Q: What does PET-OMat-S (machine-learned potential) give for a B dopant on a C site (site 2 of 2) in monoclinic C3 Hf8 N2 (C2/m, no. 12) (1 of 6 replaced)?
A: The energy of substitution is 1.07 eV.

Q: What does MS-PBEl give for a Pt dopant on a Rh site (next to 6 Lu and 3 Sn) in trigonal Lu1 Rh1 Sn1 (P31m, no. 157) (1 of 9 replaced) (remark: doubtful: it includes the strain energy of another functional's geometry)?
A: The energy of substitution is -0.83 eV.

Task: estimate the DFT-PBEsol result for Ge substituting for Sb in InSbO3 (R3m) (1 in 7).
Answer: energy of substitution 1.15 eV

Q: What does DFT-HSE06 give for an Ag dopant on a Ni site (6-fold site) in hexagonal Al1 Hf1 Ni1 (P-62m, no. 189) (1 of 9 replaced) (remark: doubtful: it includes the strain energy of another functional's geometry)?
A: The energy of substitution is 2.13 eV.

Q: What does DFT-HSE06 give for a Cu dopant on a Ga site in tetragonal Al2 Co3 Ga1 (P4/mmm, no. 123) (1 of 4 replaced)?
A: The energy of substitution is 0.90 eV.

Q: What does DFT-r2SCAN give for a Hg dopant on a Zn site (8-fold site) in tetragonal Co1 Sc5 Zn4 (P4/mmm, no. 123) (1 of 16 replaced)?
A: The energy of substitution is -0.13 eV.

Task: estimate the PET-OMat-S (machine-learned potential) result for a Cu dopant on a Zn site (site 1 of 3) in triclinic Cd1 Te2 Zn1 (P1, no. 1) (1 of 6 replaced).
Answer: energy of substitution 0.96 eV

Q: What does DFT-PBEsol give for a P dopant on a N site (site 5 of 5) in monoclinic Ga2 In3 N8 Sc3 (C2/m, no. 12) (1 of 24 replaced)?
A: The energy of substitution is 2.28 eV.

Task: estimate the PET-OMAD-S (machine-learned potential) result for Pt substituting for Ag (14-fold site) in La4PdAg3 (P4/mmm) (1 in 12).
Answer: energy of substitution -1.80 eV

Q: What does BLYP give for a Sb dopant on a Zr site in reidite (ZrSiO4) (1 of 4 replaced) (remark: doubtful: it includes the strain energy of another functional's geometry)?
A: The energy of substitution is 8.35 eV.

Task: estimate the DFT-HSE06 result for a Hf dopant on a Ti site in L12 TiAl3 (1 of 8 replaced).
Answer: energy of substitution 0.09 eV

Task: estimate the DFT-PBEsol result for C substituting for N (site 1 of 3) in ZrNb5N6 (P-6m2) (1 in 24).
Answer: energy of substitution 1.70 eV

Task: estimate the HSE06+D3(BJ) result for a Sb dopant on a Zn site (next to 2 Br and 2 Cl) in orthorhombic Br1 Cl3 Zn2 (Pmm2, no. 25) (1 of 8 replaced) (remark: doubtful: it includes the strain energy of another functional's geometry).
Answer: energy of substitution 2.97 eV

Task: estimate the SevenNet-0 (machine-learned potential) result for a Ga dopant on a Pt site in tetragonal Cr1 P1 Pd1 Pt4 (P4/mmm, no. 123) (1 of 16 replaced).
Answer: energy of substitution -0.51 eV

Task: estimate the rVV10 result for Pb substituting for Al in TiNb2Ru4Al (R-3m) (1 in 4) (remark: doubtful: it includes the strain energy of another functional's geometry).
Answer: energy of substitution 3.28 eV

Q: What does rMS-RPBEl give for a Pt dopant on a Ti site (site 1 of 2) in trigonal C5 Mo1 Si2 Ti2 (P3m1, no. 156) (1 of 8 replaced) (remark: doubtful: it includes the strain energy of another functional's geometry)?
A: The energy of substitution is 2.10 eV.

Q: What does DFT-r2SCAN give for a Ni dopant on a Zn site in wurtzite ZnTe (1 of 18 replaced) (remark: doubtful: the run may have ended in a false, metastable or unconverged electronic or spin state)?
A: The energy of substitution is 1.52 eV.

Q: What does BEEF-vdW give for a F dopant on a B site in alpha-MoB2 (P6/mmm, no. 191) (1 of 16 replaced)?
A: The energy of substitution is 1.78 eV.

Q: What does DFT-r2SCAN give for a Bi dopant on a Se site in a sheet of Mo2 S1 Se1 Te2 (1 of 6 replaced)?
A: The energy of substitution is 2.25 eV.

Task: estimate the DFT-PBEsol result for Br substituting for O (next to 1 Ge and 2 Si) in GeSiO4 (Cmmm) (1 in 16).
Answer: energy of substitution 7.21 eV

Q: What does MACE-MPA-0 (machine-learned potential) give for Nb substituting for Ag in alpha′-Ag3In (Pm-3m) (1 in 24)?
A: The energy of substitution is 1.18 eV.

Q: What does vdW-DF-cx give for a Mn dopant on a Ti site in Cu3Au-type TiIr3 (1 of 8 replaced) (remark: doubtful: it includes the strain energy of another functional's geometry)?
A: The energy of substitution is 2.49 eV.

Q: What does MACE-MPA-0 (machine-learned potential) give for a Zn dopant on an Al site in hexagonal Al1 Hf3 N2 (P63/mmc, no. 194) (1 of 8 replaced)?
A: The energy of substitution is 0.37 eV.

Task: estimate the SevenNet-l3i5 (machine-learned potential) result for a Ti dopant on a Ge site (6-fold site) in γ-Ge3N4 (Fd-3m, no. 227) (1 of 24 replaced).
Answer: energy of substitution -3.04 eV